Simulation summary

PBEsol ΔSCF on r2SCAN+rVV10 geometries run on bare anatase TiO2(101), surface Ti atom (bonded to 4 O, and to 2 F of the adsorbate; 0.8 Å below the adsorbate-free surface's top heavy atom) beside reacted NF3 (split into NO (with O from the slab, with no bond to the surface) and 3 × F (on Ti)), coverage 0.86 per nm² (remark: its lab check passed, but had no case like this; its calibration, in a metal, may not carry over; other products may be lower; less sure for a transition metal in a compound) finished: core-level Ti 2p3/2 binding energy (from the vacuum level of the adsorbate-free surface, calibrated to one measured line) = 463.41 eV
PBEsol ΔSCF on r2SCAN+rVV10 geometries run on clean (001) face of TiSi2 in the C54 structure, surface Ti atom (bonded to 7 Si, and to C of the adsorbate; level with the adsorbate-free surface's top heavy atom) beside intact adsorbed BMe3, surface coverage 0.64 nm⁻² (remark: its lab check passed, but had no case like this; the thin slab distorts; the surface is metastable, as it has a lower form; its calibration, in a metal, may not carry over; a bond of the surface opens) finished: core-level Ti 2p3/2 binding energy (from the Fermi level, calibrated to one measured line) = 453.92 eV